chalcopyrite BeSnP₂, (110) surface, 7.6 Å thick film
functional: DFT-PBEsol
ionization potential: 5.27 eV

PtPdSi₂ [Pmn2₁], (100) surface, 3.5 Å thick film
functional: SevenNet-0 (machine-learned potential)
surface energy: 1.07 J/m²